Compound, Case, Functional, Remark, Result
the gas-phase dissociative ionization e⁻ + SiBr4 → SiBr3⁺ + Br + 2 e⁻, -, B2GP-PLYP-D3(BJ)//ωB97X-D3(BJ), not checked against measurements, thermochemical threshold at 0 K 11.28 eV
gas-phase reaction HfI4 + Si(CH3)(OSiH3)3 → Hf(CH3)I3 + SiI(OSiH3)3, second reactant: a molecular model of a methyl; surface modeled: a low-k organosilicate, ωB97M-V//ωB97X-D3(BJ), "another of the model's groups binds in the highest saddle, which may lie too low", Eckart tunneling correction factor for the highest transition state at 100 °C 1; Eckart tunneling correction factor for the highest transition state at 200 °C 1; Eckart tunneling correction factor for the highest transition state at 300 °C 1; Eckart tunneling correction factor for the highest transition state at 400 °C 1
unsupported (001) nanosheet comprising 4 cationic layers of orthorhombic Pbcn-ZrO₂, "indexed on a 5.0 × 5.6 × 5.2 Å cell, bare", HSE06 on r2SCAN+rVV10 geometries, not checked against measurements, parent-crystal ΔE vs. bulk monoclinic (P21/c) 112.1 meV per cation
bare W(110), "MoOF4 adsorbed on a full inhibitor layer of (dimethylamino)trimethylsilane (bound by SiMe3(NMe2) → SiC5H14N* + ½ H2; 2.0 per nm²), 1.48 nm² cell", transition-state theory on rev-vdW-DF2//r2SCAN+rVV10, not checked against measurements; with estimated vibrations, Arrhenius activation energy of molecular desorption at 400 °C 1.37 eV; base-10 logarithm of the rate constant for desorption of the intact molecule in s⁻¹ at 250 °C 5.3; base-10 logarithm of the rate constant for desorption of the intact molecule in s⁻¹ at 400 °C 8.2; base-10 logarithm of the rate constant for desorption of the intact molecule in s⁻¹ at 550 °C 10.1